Calculated properties

Formula  System  Method  Remark  C_Q(⁷¹Ga) [MHz]  EFG tensor asymmetry
amorphous In-Ga oxide (In:Ga = 1:1)  Ga atom (bonded to 4 O at 1.83 to 1.95 Å), defect-free, quenched sample 5  r²SCAN  such values missed their lab check; a learned potential made the glass  -26.0  0.85